r2SCAN gives the Si_C–Si_C pair in 4H-SiC (ground-state configuration in each charge state) (remark: not checked against measurements) a V_rel (q = 0) of 31.2 Å^3, a strain derivative of the formation energy in charge state 0 under tensile biaxial strain in the (001) plane of -829 meV/%, a rate of change of the formation energy with uniaxial-stress tensile strain along [100], q = 0, lowest value over orientations of -336 meV/% and a strain sensitivity of the defect formation energy under [100] uniaxial tensile stress, signed maximum over orientations (q = 0) of -329 meV/%.
rev-vdW-DF2//r2SCAN+rVV10 predicts that the reaction O(surface) + F2(g) → 2 F(surface) + 1/2 O2(g) on fluorinated m-ZrO2 (001) surface, bridging F density 7.5 nm⁻², following replacement of 2.8 O nm⁻² at 2 F per O (periodic surface cell, 1.07 nm² in area) (remark: not checked against measurements; a rebuilt layer, which a real surface needn't reach) has an average reaction energy from zero to this coverage of -4.54 eV.
CCSD(T)//ωB97X-D3(BJ) gives the gas-phase dissociative electron attachment e⁻ + PGMEA → CH3OCH2CH(O)CH3 + CH3CO⁻ (parent molecule: 1-methoxy-2-propyl acetate) (remark: not checked against measurements) a thermodynamic threshold (T = 0 K) of 3.88 eV.
LAK on r2SCAN geometries gives an O atom (bonded to 3 Ga; 2.78 Å from the defect) at an O vacancy holding two H (charge +2; as one H on metal and a hydroxyl; the missing O was bonded to 3 Ga; nearest metals Ga at 1.7 Å, Ga at 2.1 Å, Ga at 2.9 Å, Ga at 3.3 Å and Ga at 3.4 Å) in amorphous Ga2O3 (remark: such values missed their lab check; a learned potential made the glass) a C_Q(¹⁷O) of 5.96 MHz.
r2SCAN gives an O vacancy near the interface of Al2SiO5 on GaN(0001) (5.0 Å into the amorphous Al2SiO5 from interface 1, the Ga face, (0001), of GaN against Al2SiO5, at a site bonded to 2 Al + 1 Si, Fermi level at the VBM of GaN, against O2 molecules) (remark: one site in one model; not converged with the cell's size; a lower structure may be missing; not checked against measurements) a defect formation energy in charge state +2 of 1.65 eV.
HSE06 on r2SCAN geometries gives an In atom (neighbours O at 2.12, 2.14, 2.15, 2.15 and 2.18 Å; nearest metal Ga at 2.99 Å; 4.32 Å from the defect) at an O vacancy holding one H (charge 0; as H on metal; the missing O was bonded to 1 In and 2 Ga; nearest metals Ga at 1.8 Å, In at 2.2 Å, Ga at 2.3 Å, Ga at 3.3 Å and Ga at 3.7 Å) in a-InGaO (In:Ga = 1:2) (remark: a learned potential made the glass; this form is never the stable one in HSE06) a site-projected s spin magnetisation (PAW sphere) of 0.006 electrons, an atomic p spin population (PAW sphere) of 0.003 electrons and an on-site d spin population (PAW sphere) of 0.001 electrons.
r2SCAN gives intermetallic TiAl [P4/mmm] (L1₀, uniaxial strain perpendicular to (110), in-plane lattice clamped) a length of the most stretched Ti–Ti bond at 0% tensile strain of 2.811 Å, a length of the most stretched Ti–Ti bond at 1.2% tensile strain of 2.845 Å, a length of the most stretched Ti–Ti bond at 3% tensile strain of 2.895 Å, a length of the most stretched Ti–Ti bond at 6% tensile strain of 2.980 Å and a length of the most stretched Ti–Ti bond at 9% tensile strain of 3.064 Å.
LAK ΔSCF on r2SCAN geometries gives a Ga atom (with a share of the trapped electrons; neighbours O at 1.84, 1.88 and 1.88 Å; nearest metal In at 2.51 Å; 3.6 Å from the defect) at interstitial H (charge -1; as a hydroxyl; nearest metals Zn at 2.3 Å, Zn at 2.4 Å, In at 2.6 Å, Ga at 2.6 Å and Ga at 2.7 Å) in amorphous 2:3:1 indium-gallium-zinc oxide (remark: not checked against measurements; a learned potential made the glass; metals trap two of the electrons, and in HSE06 such forms are almost never as stable as charge +1; includes a lasting rearrangement of the glass; without the cell's charged background, about 0.2 eV higher per unit of positive charge) a gallium 2p core-level binding energy minus its mean value in the film without defects of -0.81 eV.
LAK on r2SCAN geometries gives an O atom (bonded to 3 In and 1 Zn; to 3 In without the defect; 3.91 Å from the defect) at an O vacancy holding one H (charge +1; as H on metal; the missing O was bonded to 2 In and 2 Zn; nearest metals Zn at 1.5 Å, In at 2.2 Å, In at 2.3 Å, Zn at 2.3 Å and Zn at 3.4 Å) in amorphous In-Ga-Zn oxide (In:Ga:Zn = 3:1:1) (remark: such values missed their lab check; a learned potential made the glass; the sign means little, as η is near 1) a C_Q(¹⁷O) of 1.92 MHz.
ωB97M-V//r2SCAN+rVV10 predicts that the reaction Hf(OH)* + F* + H2O(g) → Hf(OH)2* + HF(g) at a top Hf atom (originally bonded to 6 F) on HfF4(100) facet (periodic surface cell, 1.52 nm² in area) (remark: not checked against measurements) has a ΔE of ligand uptake of 0.24 eV.
RPBE//rev-vdW-DF2 predicts that the reaction AlH3(N(CH3)3)* → AlH3* + N(CH3)3* on Mo(110) precovered with 2.9 (CH3)3CN per nm² (slab area 1.75 × 10⁻¹⁴ cm² per cell) (remark: the clean surface was searched harder than the layer; only an estimate, as no saddle converged; the clean surface's cell may differ in width) has a transition-state destabilisation relative to the clean surface, both energies referenced to the gas (positive = less stable) of 1.29 eV.
HSE06 predicts that F on O's site next to Mg on Si's site in α-quartz SiO2 [P3221] (net spin 0 μB at charge +1 and 1 μB at charge 0) (remark: it has rearranged away from the named sites) has an offset ΔQ of the potential energy curve minima for charge states +1 and 0 of 13.26 amu^½ Å and a maximum atomic displacement between charge states +1 and 0 of 1.63 Å.